Calculations on RhAsTe (Pca21) with r²SCAN yield a shortest Rh–As distance of 2.49 Å and a shortest As–Te distance of 2.62 Å.
With r²SCAN, we obtain for Ca3Ag4Sn2 (C2/m) a shortest Ag–Sn distance of 2.76 Å, an Ag–Ag nearest-neighbor distance of 2.78 Å and a shortest Ca–Ag distance of 3.15 Å.
With r²SCAN, we obtain for orthorhombic BeKCsH4 (Cmcm) a shortest Be–H distance of 1.43 Å, a shortest K–H distance of 2.71 Å and a shortest Cs–H distance of 2.96 Å.
With r²SCAN, we obtain for rhombohedral In8AuPd6 (R-3) a shortest Pd–In distance of 2.73 Å and a shortest Pd–Au distance of 2.82 Å.
With r²SCAN, we obtain for monoclinic PbKCsO3 (C2/c) a shortest Pb–O distance of 2.04 Å, a shortest K–O distance of 2.57 Å and a shortest Cs–O distance of 3.10 Å.
With r²SCAN+rVV10, we obtain for K3Y3ThTe8 (R-3m) a shortest Y–Te distance of 3.09 Å, a shortest Th–Te distance of 3.15 Å and a shortest K–Te distance of 3.49 Å.
With r²SCAN+rVV10, we obtain for orthorhombic Cs2S3 (Cmc2_1) a S–S nearest-neighbor distance of 2.09 Å and a shortest Cs–S distance of 3.40 Å.
With r²SCAN, we obtain for BiCuNiSe3 (P212121) a shortest Ni–Se distance of 2.34 Å, a shortest Cu–Se distance of 2.37 Å and a shortest Bi–Se distance of 2.76 Å.